clean W(110), reaction [C3H2N2]H* + Hf(NMe2)4 → [C3H2N2]Hf(NMe2)3* + HNMe2 (Hf(NMe2)4 = tetrakis(dimethylamido)hafnium) at a full inhibitor layer of imidazole (bound by imidazole → C3H3N2* + ½ H2; 6.1 per nm²), less one molecule per cell,, lateral cell area 1.48 nm², under 10 Pa of gas
functional: transition-state theory on r²SCAN+rVV10
remark: not checked against measurements; with estimated vibrations
log10 of the net rate per site in s⁻¹, ignoring competing reactions (150 °C): -7.2
log10 of the net rate per site in s⁻¹, ignoring competing reactions (250 °C): -7.1
log10 of the net rate per site in s⁻¹, ignoring competing reactions (350 °C): -7.0

non-crystalline Si3N4 with 4.3 surface NH2 and 4.3 surface NH per square nanometer, reaction N-H* + Ir(acac)3 → N-Ir(acac)2* + Hacac (Ir(acac)3 = tris(acetylacetonato)iridium), lateral cell area 2.33 nm², under 10 Pa of gas
functional: transition-state theory on ωB97M-V//r²SCAN+rVV10
remark: r2SCAN+rVV10 missed its lab check on sticking probabilities; its edge-sharing tetrahedra may be unusually reactive; one patch of a glass that a learned potential made; the slab has a lower form
log10 of the net rate per site in s⁻¹, ignoring competing reactions (150 °C): -10.9
log10 of the net rate per site in s⁻¹, ignoring competing reactions (250 °C): -9.5
log10 of the net rate per site in s⁻¹, ignoring competing reactions (350 °C): -8.5
log10 of the net rate per site in s⁻¹, ignoring competing reactions (450 °C): -7.7

amorphous HfO2 surface with 6.7 F atoms per nm², reaction F* + HfCl4 → Cl* + HfFCl3, lateral cell area 1.19 nm², under 10 Pa of gas
functional: transition-state theory on ωB97M-V//r²SCAN+rVV10
remark: r2SCAN+rVV10 missed its lab check on sticking probabilities; includes a rearrangement of the surface; one patch of a glass that a learned potential made; the product can fall back, so it assumes a further step that takes 1 s; the saddle may be that of another motion; the slab has a lower form
log10 of the net rate per site in s⁻¹, ignoring competing reactions (150 °C): -2.3
log10 of the net rate per site in s⁻¹, ignoring competing reactions (250 °C): -0.8
log10 of the net rate per site in s⁻¹, ignoring competing reactions (350 °C): 2.2
log10 of the net rate per site in s⁻¹, ignoring competing reactions (450 °C): 3.8

SiOCH, modeled as methylated amorphous SiO2 with 2.8 Si-CH3 and 1.4 OH per nm², reaction O-H* + Ir(MeCp)(chd) → O-Ir(chd)* + MeCpH (Ir(MeCp)(chd) = (1,3-cyclohexadiene)(methylcyclopentadienyl)iridium) at a full inhibitor layer of (dimethylamino)trimethylsilane (bound by SiMe3(NMe2) + H* → SiC3H9* + C2H7N; 0.7 per nm²), lateral cell area 1.45 nm², under 10 Pa of gas
functional: transition-state theory on ωB97M-V//r²SCAN+rVV10
remark: not checked against measurements; one patch of a glass that a learned potential made; the slab may have a lower form; with estimated vibrations
log10 of the net rate per site in s⁻¹, ignoring competing reactions (150 °C): -18.1
log10 of the net rate per site in s⁻¹, ignoring competing reactions (250 °C): -14.6
log10 of the net rate per site in s⁻¹, ignoring competing reactions (350 °C): -12.4

hydroxylated hexagonal La2O3(0001), with 10.0 OH per nm², reaction [C4H9S]* + Ru(EtCp)2 → EtCp* + [C4H9S]Ru(EtCp) (Ru(EtCp)2 = bis(ethylcyclopentadienyl)ruthenium) at a full inhibitor layer of butanethiol (bound by BuSH + OH* → C4H9S* + H2O; 5.8 per nm²), less one molecule per cell,, 1.20 nm² cell, gas at 10 Pa
functional: transition-state theory on rev-vdW-DF2//r²SCAN+rVV10
remark: not checked against measurements; from a constrained structure, not a true saddle; other bonds change too; the final products' energy is unknown; the slab has a lower form; the surface has many forms, and lower ones may exist; with estimated vibrations
log10 of the net rate per site in s⁻¹, ignoring competing reactions (150 °C): -71.8
log10 of the net rate per site in s⁻¹, ignoring competing reactions (250 °C): -58.4
log10 of the net rate per site in s⁻¹, ignoring competing reactions (350 °C): -49.3

clean Ru(0001), reaction HfCp(NMe2)3 → C11H22HfN3* + H* (by C-H scission; HfCp(NMe2)3 = (cyclopentadienyl)tris(dimethylamido)hafnium) at a full inhibitor layer of benzenethiol (bound by PhSH → C6H5S* + ½ H2; 1.9 per nm²), lateral cell area 1.57 nm², under 10 Pa of gas
functional: transition-state theory on optB88-vdW//r²SCAN+rVV10
remark: not checked against measurements; assumes that the H is carried off; the inhibitors move aside, over an unknown barrier; with estimated vibrations
log10 of the net rate per site in s⁻¹, ignoring competing reactions (150 °C): -8.4
log10 of the net rate per site in s⁻¹, ignoring competing reactions (250 °C): -8.1
log10 of the net rate per site in s⁻¹, ignoring competing reactions (350 °C): -7.9

bare TiN(100), reaction [C4H9S]* + WOCl4 → Cl* + [C4H9S]WOCl3* at a full inhibitor layer of butanethiol (bound by BuSH → C4H9S* + ½ H2; 5.6 per nm²), less one molecule per cell,, 1.78 nm² cell, gas at 10 Pa
functional: transition-state theory on rev-vdW-DF2//r²SCAN+rVV10
remark: not checked against measurements; from a constrained structure, not a true saddle; other bonds change too; the adsorbed precursor is ionized, so this holds only at about one per cell; the product can fall back, so it assumes a further step that takes 1 s; the reference layer relaxed to a lower form; the top may be a constrained point on the way into the layer; with estimated vibrations
log10 of the net rate per site in s⁻¹, ignoring competing reactions (250 °C): -3.9
log10 of the net rate per site in s⁻¹, ignoring competing reactions (400 °C): -6.2
log10 of the net rate per site in s⁻¹, ignoring competing reactions (550 °C): -7.6

clean Cu(111), reaction Ru(EtCp)2 → C14H17Ru* + H* (by C-H scission; Ru(EtCp)2 = bis(ethylcyclopentadienyl)ruthenium) at a full inhibitor layer of butanoic acid (bound by nPrCOOH → C4H7O2* + ½ H2; 6.1 per nm²), less one molecule per cell,, lateral cell area 1.48 nm², under 10 Pa of gas
functional: transition-state theory on r²SCAN+rVV10
remark: not checked against measurements; an unconfirmed saddle; assumes that the H is carried off; the inhibitors move aside, over an unknown barrier; with estimated vibrations
log10 of the net rate per site in s⁻¹, ignoring competing reactions (150 °C): -17.2
log10 of the net rate per site in s⁻¹, ignoring competing reactions (250 °C): -14.0
log10 of the net rate per site in s⁻¹, ignoring competing reactions (350 °C): -11.8

clean Mo(110), reaction [C6H5N]H* + Mo(MeCp)(CO)2(NO) → [C6H5N]Mo(CO)2(NO)* + MeCpH (Mo(MeCp)(CO)2(NO) = dicarbonyl(methylcyclopentadienyl)(nitrosyl)molybdenum) at a full inhibitor layer of aniline (bound by aniline → C6H6N* + ½ H2; 2.6 per nm²), lateral cell area 1.54 nm², under 10 Pa of gas
functional: transition-state theory on optB88-vdW//r²SCAN+rVV10
remark: not checked against measurements; an upper limit; from a constrained structure, not a true saddle; the final products' energy is unknown; the true top may be higher; with estimated vibrations
log10 of the net rate per site in s⁻¹, ignoring competing reactions (150 °C): -25.2
log10 of the net rate per site in s⁻¹, ignoring competing reactions (250 °C): -21.3
log10 of the net rate per site in s⁻¹, ignoring competing reactions (350 °C): -18.5

hydroxylated rutile SnO2(110) (4.7 terminal and 4.7 bridging OH per nm²), reaction O-H* + MoO2Cl2 → O-MoO2Cl* + HCl at a full inhibitor layer of (dimethylamino)trimethylsilane (bound by SiMe3(NMe2) + H* → SiC3H9* + C2H7N; 2.3 per nm²), less one molecule per cell,, lateral cell area 1.29 nm², under 10 Pa of gas
functional: transition-state theory on rev-vdW-DF2//r²SCAN+rVV10
remark: not checked against measurements; sensitive to the slab's thickness; with estimated vibrations
log10 of the net rate per site in s⁻¹, ignoring competing reactions (250 °C): -0.8
log10 of the net rate per site in s⁻¹, ignoring competing reactions (400 °C): -0.7
log10 of the net rate per site in s⁻¹, ignoring competing reactions (550 °C): -0.6

hydroxylated monoclinic ZrO2(-111), with 4.5 bridging OH per nm², carrying the product of O-H* + Mo(NtBu)2(NMe2)2 → O-Mo(NtBu)2(NMe2)* + HNMe2, reaction Mo(NtBu)2(NMe2)* + H2 → MoH(NtBu)2* + HNMe2, 1.33 nm² cell, gas at 10 Pa
functional: transition-state theory on optB88-vdW//r²SCAN+rVV10
remark: not checked against measurements
log10 of the net rate per site in s⁻¹, ignoring competing reactions (150 °C): -17.3
log10 of the net rate per site in s⁻¹, ignoring competing reactions (250 °C): -13.5
log10 of the net rate per site in s⁻¹, ignoring competing reactions (350 °C): -10.9
log10 of the net rate per site in s⁻¹, ignoring competing reactions (450 °C): -9.0

bare Pt(111), reaction C6H9* + H2O → hexyne + OH* at a full inhibitor layer of 3-hexyne (bound by hexyne → C6H9* + ½ H2; 3.0 per nm²), 1.67 nm² cell, gas at 10 Pa
functional: transition-state theory on optB88-vdW//r²SCAN+rVV10
remark: r2SCAN+rVV10 missed its lab check on layers' densities and losses; the loss may only thin the layer
log10 of the net rate per site in s⁻¹, ignoring competing reactions (150 °C): -17.1
log10 of the net rate per site in s⁻¹, ignoring competing reactions (250 °C): -13.6
log10 of the net rate per site in s⁻¹, ignoring competing reactions (350 °C): -11.3
log10 of the net rate per site in s⁻¹, ignoring competing reactions (450 °C): -9.6

a-WO3 with 4.1 OH/nm² (W native oxide model), reaction O-H* + Ru(EtCp)(NC4H4) → O-Ru(NC4H4)* + EtCpH (Ru(EtCp)(NC4H4) = (ethylcyclopentadienyl)(pyrrolyl)ruthenium), lateral cell area 1.46 nm², under 10 Pa of gas
functional: transition-state theory on r²SCAN+rVV10
remark: this method missed its lab check on sticking probabilities; a lower path may exist; one patch of a glass that a learned potential made
log10 of the net rate per site in s⁻¹, ignoring competing reactions (150 °C): -11.1
log10 of the net rate per site in s⁻¹, ignoring competing reactions (250 °C): -6.5
log10 of the net rate per site in s⁻¹, ignoring competing reactions (350 °C): -4.8
log10 of the net rate per site in s⁻¹, ignoring competing reactions (450 °C): -3.6

clean CoSi2(111) whose top three atomic planes are Si, Co and Si, in that order, reaction C4H9S* → C4H8 + SH* at a full inhibitor layer of butanethiol (bound by BuSH → C4H9S* + H*; 3.6 per nm²), 1.10 nm² supercell
functional: transition-state theory on r²SCAN+rVV10
remark: this method missed its lab check on layers' densities and losses; a higher saddle may lie on the way; a structure isn't fully relaxed; the loss may only thin the layer
log10 of the net rate per site in s⁻¹, ignoring competing reactions (150 °C): -5.3
log10 of the net rate per site in s⁻¹, ignoring competing reactions (250 °C): -1.6
log10 of the net rate per site in s⁻¹, ignoring competing reactions (350 °C): 0.9
log10 of the net rate per site in s⁻¹, ignoring competing reactions (450 °C): 2.6

amorphous Al2O3 surface with an OH density of 7.2 nm⁻², reaction O-[C10H23Si]* + MoO2Cl2 → O-MoOCl2(O[C10H23Si])* at a full inhibitor layer of (dimethylamino)dimethyl(octyl)silane (bound by SiMe2(nOct)(NMe2) + H* → SiC10H23* + C2H7N; 2.7 per nm²), less one molecule per cell,, lateral cell area 1.11 nm², under 10 Pa of gas
functional: transition-state theory on ωB97M-V//r²SCAN+rVV10
remark: not checked against measurements; one patch of a glass that a learned potential made; the product can fall back, so it assumes a further step that takes 1 s; the slab has a lower form; with estimated vibrations
log10 of the net rate per site in s⁻¹, ignoring competing reactions (250 °C): -7.8
log10 of the net rate per site in s⁻¹, ignoring competing reactions (400 °C): -9.3
log10 of the net rate per site in s⁻¹, ignoring competing reactions (550 °C): -10.4

Si0.5Ge0.5(100)-(2×1), with one H on each dimer atom, reaction Ge-H* + Si3H8 → Ge-SiH2(SiH3)* + SiH4, 1.22 nm² cell, gas at 10 Pa
functional: transition-state theory on r²SCAN+rVV10
remark: this method missed its lab check on sticking probabilities; one random arrangement of the alloy; with estimated vibrations
log10 of the net rate per site in s⁻¹, ignoring competing reactions (150 °C): -20.0
log10 of the net rate per site in s⁻¹, ignoring competing reactions (250 °C): -16.3
log10 of the net rate per site in s⁻¹, ignoring competing reactions (350 °C): -13.7
log10 of the net rate per site in s⁻¹, ignoring competing reactions (450 °C): -11.8